Simulation summary

- SiMeEt(NCC(F)(F)F)2, 150 °C: B3LYP-D3(BJ) TS energy on the oxide surface 0.46 eV, surface reaction energy on oxide -0.75 eV